DFT results

compound, space group, method, result
Y2CoIn8 intermetallic, #123, DFT-r2SCAN, mean Bader effective charge QB of Y 1.46 e; mean Bader effective charge QB of Co -0.48 e; mean Bader effective charge QB of In -0.31 e
ScNi2Si (scandium nickel silicide), #194, DFT-r2SCAN, mean Bader effective charge QB of Sc 1.63 e; mean Bader effective charge QB of Ni -0.80 e; mean Bader effective charge QB of Si -0.02 e